## silver nickelate [C2/m], (100) surface, 5.2 Å thick film
PBEsol+DMFT results
long-time d-shell moment in the paramagnet (maximum over sites): 1.100 μ_B
largest instantaneous d-electron local moment: 1.419 μ_B

## BiAsS3 [Pnma], (001) surface, 19.5 Å thick film
DFT-r2SCAN results
EA: 4.58 eV

## intermetallic CrRu3 [P63/mmc], (0001) surface, 6.3 Å thick film
DFT-PBEsol results
average nearest-neighbour interatomic distance: 2.513 Å
slab thickness between the outermost nuclei: 4.058 Å
shortest interatomic distance: 2.483 Å

## Zr3C2Si [P63/mmc], Ga-for-Si substitution (Ga(Si)), 1/8 substitution
r2SCAN+SOC results
electronic DOS in a window of about ±0.4 eV centered on the Fermi energy: 0.267 states/eV per atom

## intermetallic V3Co [Pm-3n], Mn-for-vanadium substitution (Mn(V)), 1/24 substitution
DFT-r2SCAN results
remark: doubtful
substitutional energy: 0.27 eV

## GaInBP3 [Cm]
PET-OMAD-S+D3(BJ) (machine-learned potential) results
bulk modulus B: 98 GPa

## SnSb3 [R-3m], (10-11) surface, 12.3 Å film
DFT-r2SCAN results
average nearest-neighbour interatomic distance: 2.890 Å
slab thickness between the outermost nuclei: 9.743 Å
shortest interatomic distance: 2.858 Å

## Sr4YSe5 (strontium yttrium selenide) [I4/m], neutral interstitial Sr (Sr(i)), 30-site supercell
DFT-HSE06 results
electronic DOS in a window of about ±0.4 eV centered on the Fermi energy: 0.287 states/eV per atom

## Ho2O3 [P-3m1], (0001) surface, 11.5 Å film
DFT-HSE06 results
remark: not the ground state
calculated E_gap: 5.25 eV
expt.: bulk Ho2O3 (Ia-3): band gap 5.42 eV

## intermetallic Mn2Fe5 [P-1]
DFT-r2SCAN results
electronic DOS in a window of about ±0.4 eV centered on the Fermi energy: 0.814 states/eV per atom
near-E_F spin polarization: -61.17 %
maximum atom-resolved spin moment: 3.609 μ_B

## HfTa3C2 (hafnium tantalum carbide) [P63/mmc], neutral C vacancy (V(C)), supercell size: 48 atoms, reference: pure elements
PET-OMAD-S (machine-learned potential) results
energy of formation: 1.49 eV

## CdAl2SnO6 [R3], Na substituting for Cd, 1 in 7
DFT (LDA) results
remark: doubtful
total spin moment per cell: 0.000 μ_B
maximum atom-resolved spin moment: 0.000 μ_B